At the r2SCAN meta-GGA level, rhombohedral intermetallic Nb$_{6}$Ni$_{7}$ [R$\bar{3}$m] (remark: metallic, and in good metals electrons carry most of the heat) shows a K/G of 2.06, a compressional wave velocity of 6.21 km/s, a shear-wave speed c$_{s}$ of 3.37 km/s, an average sound velocity of 3.76 km/s, a T$_{D}$ of 468 K and a minimum lattice thermal conductivity κ$_{min}$ of 1.3 W/(m·K).

At the r2SCAN meta-GGA level, monoclinic AsP$_{2}$Se$_{3}$Y$_{6}$ [C2/m] shows a band center ε_3p − E$_{F}$ of occupied P states of -3.45 eV, a 4p orbital population per Se atom (occupied states) of 4.7 and a band center ε_4p − E$_{F}$ of occupied Se states of -4.74 eV.